At the r²SCAN level, an Si2Ga-coordinated O replacing an N dangling-bond atom near the Si3N4/GaN interface on the polar faces of GaN (1.4 Å inside the a-Si3N4 layer, measured from interface 1 with the Ga-face (0001) of GaN) (remark: one site in one model; the defect moves or rebonds away from this site; not checked against measurements) shows a passivation energy with atoms taken from or released to O2 and N2 molecules, E_F at mid-gap of GaN (negative exothermic) of -3.01 eV.
According to HSE06+D3(BJ)//r²SCAN+rVV10, Rh_6/m-HfO2(-111) with 2.3 terminal OH/nm² and 2.3 bridging OH/nm² (lowest total energy among the structures sampled, no cluster-surface reaction) (remark: the same calculation in r2SCAN+rVV10 missed its lab check; rests on an intact structure that is metastable against reacting with the surface) has an energy to split into supported clusters of 4 and 2 atoms of 1.66 eV.
According to r²SCAN on r²SCAN+rVV10 geometries, the reaction In-O + H2S → In-SH + H-O of one molecule with one In-O bond in In2O3 (amorphous) (single reaction site picked for a low TS: breaking bond 2.12 Å, first shell of attacked In 6 O, first shell of leaving O 3 In, angles to the bond at leaving atom 93° and 102°) (remark: the same calculation in r2SCAN+rVV10 missed its lab check on reaction energies; a learned potential made the glass; other bonds change too; the search is unsure in glasses with a metal; the molecule falls apart with no barrier) has a reaction energy relative to the gas-phase molecule and the pristine glass (negative = exothermic) of 1.38 eV.
At the rev-vdW-DF2 level, an ordered monolayer of the alkyne C6H10 (Ge-H* + R-C≡CH → Ge-CH=CHR*, R = butyl) on H–Ge(111) (one H on each surface Ge) (surface density 4.81 molecules per nm², 2 in each cell) (remark: this kind of calculation missed its lab check; such changes were mostly too negative) shows a vacuum level shift ΔE_vac on coating, excluding band bending of -1.07 eV.
According to LDA on r²SCAN+rVV10 geometries, a shorted capacitor of wurtzite Al0.67Sc0.33N (0001) on Pt(111) and under Zr-ended ZrN(111) (8 cation planes thick, ordered alloy with zigzag chains of the rarer cation, fcc Pt and rock-salt ZrN strained to fit the film, abrupt single-domain model, polarized away from the top interface) (remark: the same calculation in HSE06 missed its lab check) has a Φ_n (P pointing away from the interface) of 0.75 eV, an electron barrier height for polarization directed toward the interface of 1.87 eV, a depth of the valence-band maximum below the electrode Fermi level (P away from the interface) of 2.10 eV and an E_F − E_V at the interface that the polarisation points towards of 0.98 eV.
According to LDA, wurtzite-structure GaN containing 16.7 at.% calcium and 16.7 at.% hafnium relative to total cations ((0001) layer under equibiaxial strain of +2%, one Ga32Ca8Hf8N48 special quasi-random cell, domain-wall-free polarity inversion through the h-BN-like layered structure) (remark: the same calculation in r2SCAN+rVV10 missed its lab check; real films switch at far lower fields) has a homogeneous-switching coercive field from the path's steepest slope, forward of 20.6 MV/cm and an E_c,int from the path's maximum slope, backward direction of 20.8 MV/cm.
At the r²SCAN level, an In atom (bonded to 5 O; to 6 O without the defect; 2.60 Å from the defect) at interstitial H (charge -1; as a hydroxyl; nearest metals Ga at 2.4 Å, Ga at 2.5 Å, In at 2.6 Å, In at 2.9 Å and Ga at 3.3 Å) in In-Ga-Zn oxide (amorphous, 3:2:1 metal atomic ratio) (remark: not checked against measurements; a learned potential made the glass; metals trap two of the electrons, and in HSE06 such forms are almost never as stable as charge +1; without the cell's charged background, about 0.2 eV higher per unit of positive charge; with the core hole its sign may differ) shows an initial-state In 1s core-level shift (CLS) from the mean In binding energy in the defect-free film of 0.19 eV and an initial-state In 1s core-level shift (CLS) from the same atom's binding energy in the pristine structure of 0.22 eV.
According to RPBE//r²SCAN+rVV10, the ligand transfer F* + SiBr(CH3)3 → Br* + SiF(CH3)3, which hands Br to a top Ga atom (originally bonded to 3 F and 2 O) on β-Ga2O3(010) slab with a fluorinated surface holding 11.6 F per nm² (1.37 nm² surface cell) (remark: not checked against measurements; the surface is metastable, as it has a lower form) has an E_ads before reaction (negative = bound) of 0.20 eV, a reaction energy from the separated reactants to the adsorbed products, before desorption of -0.13 eV and a reaction energy from the separated reactants to the separated products, in the surface's lowest form found of -0.75 eV.